Calculated properties

According to HSE03, La4Pt4MgIn (P4/m) has a DOS within ~0.4 eV of EF of 0.575 states/eV per atom.
According to SG4, P substituting for N (site 3 of 3) in Ti2Nb2CN3 (P4mm) (1 in 12) has a DOS within ~0.4 eV of EF of 0.444 states/eV per atom.
At the AM05 level, IrGe₂ (No. 12) (remark: doubtful) shows a DOS within ~0.4 eV of EF of 0.347 states/eV per atom.
At the vdW-DF-cx level, ZrTiAs2 (R3m) shows a DOS within ~0.4 eV of EF of 0.411 states/eV per atom.
At the hybrid DFT (HSE06) level, a neutral Oᵢ center in Fe₈Al (No. 139) (simulation box of 27 atoms) shows a DOS within ~0.4 eV of EF of 0.378 states/eV per atom, a spin polarization near EF of -49.88 %, a net magnetic moment of the simulation cell (spin only) of 66.87 μ_B and a max. atomic spin moment ms of 3.068 μ_B.
According to DFT (PBEsol), HfW₂Sn (No. 11) has a DOS within ~0.4 eV of EF of 0.549 states/eV per atom.
According to hybrid DFT (HSE06), a Pd(Au) center (next to 6 Au and 6 Cu) in Au₇Cu₂ (No. 162) (sublattice concentration 1/21) (remark: doubtful) has a DOS within ~0.4 eV of EF of 0.192 states/eV per atom.
According to rev-vdW-DF2, an I(Te) center in a sheet of Ga₂S₂Te (sublattice concentration 1/12) has a DOS within ~0.4 eV of EF of 0.257 states/eV per atom.
According to DFT (r2SCAN), a neutral Pt(Sb) center (site 2 of 3) in Sr₂PtNi₃Sb₄ (No. 115) (simulation box of 30 atoms) has a DOS within ~0.4 eV of EF of 0.577 states/eV per atom.
At the r2SCAN-L level, Sc₄SbTeS₂ (No. 10) shows a DOS within ~0.4 eV of EF of 0.500 states/eV per atom.
At the DFT (r2SCAN) level, an O(B) center (6-fold site) in Ru₂B₃ (No. 194) (sublattice concentration 1/24) shows a DOS within ~0.4 eV of EF of 0.356 states/eV per atom.
According to HSE12, a neutral Va(Zr) center in K₂ZrTaO₆ (No. 225) (simulation box of 40 atoms) has a DOS within ~0.4 eV of EF of 0.450 states/eV per atom.
At the DFT (r2SCAN) level, a neutral O vacancy (next to 2 Ir) in Lu2Ir2O7 (Fd-3m) (44-atom cell) shows a DOS within ~0.4 eV of EF of 0.469 states/eV per atom.
At the r2SCAN+D3(BJ)-ATM level, ScCu₅Ga₇ (No. 5) shows a DOS within ~0.4 eV of EF of 0.250 states/eV per atom.
According to v2-sregTM, RuRh₂Co₂Al₅ (No. 10) has a DOS within ~0.4 eV of EF of 0.257 states/eV per atom.
At the DFT (r2SCAN) level, a Zr(Ti) center (next to 8 Al, 1 Ta and 3 Ti) in Ti₅TaAl₆ (No. 65) (sublattice concentration 1/15) shows a DOS within ~0.4 eV of EF of 0.703 states/eV per atom.
According to DFT (PBEsol), W substituting for Cr in CrPtPdNi (F222) (1 in 8) has a DOS within ~0.4 eV of EF of 1.017 states/eV per atom, a spin polarization near EF of 9.37 %, a net magnetic moment of the simulation cell (spin only) of 1.445 μ_B and a max. atomic spin moment ms of 2.500 μ_B.
According to r2SCAN+rVV10, a neutral Va(P) center in SrNi₆P₂ (No. 123) (simulation box of 36 atoms) has a DOS within ~0.4 eV of EF of 0.935 states/eV per atom, a spin polarization near EF of -35.19 %, a net magnetic moment of the simulation cell (spin only) of 9.043 μ_B and a max. atomic spin moment ms of 0.930 μ_B.
At the DFT (r2SCAN) level, a Ga(B) center in TbIr₃B₂ (No. 191) (sublattice concentration 1/12) shows a DOS within ~0.4 eV of EF of 0.428 states/eV per atom, a spin polarization near EF of -20.47 %, a net magnetic moment of the simulation cell (spin only) of 36.37 μ_B and a max. atomic spin moment ms of 5.855 μ_B.
According to DFT (r2SCAN), a neutral Va(Ge) center (site 4 of 4) in Ge₃C₂ (No. 119) (simulation box of 50 atoms) has a DOS within ~0.4 eV of EF of 0.002 states/eV per atom.
According to DFT (PBEsol), a neutral B vacancy in BaAg2BSe4 (I-42m) (32-atom cell) has a DOS within ~0.4 eV of EF of 0.414 states/eV per atom.
According to DFT (r2SCAN), a neutral Va(Yb) center in YbNi₂ (No. 227) (simulation box of 24 atoms) (remark: doubtful) has a DOS within ~0.4 eV of EF of 0.732 states/eV per atom.
At the DFT (PBEsol) level, a neutral Ta(Mo) center (site 5 of 5) in TaWMo₁₄ (No. 123) (simulation box of 32 atoms) shows a DOS within ~0.4 eV of EF of 0.559 states/eV per atom.
At the mBEEF level, a neutral Mo(Sn) center in V₃Mo₃Sn₂ (No. 155) (simulation box of 32 atoms) shows a DOS within ~0.4 eV of EF of 0.619 states/eV per atom.